| compound | functional | shortest C–Al bond length between adsorbate and surface [Å] | shortest N–Al bond length between adsorbate and surface [Å] | intra-adsorbate C–N bond length [Å] |
|---|---|---|---|---|
| CN(ads) on Ni₂Al₃(101̄1) with Al termination | rev-vdW-DF2 | 1.98 | 1.91 | 1.32 |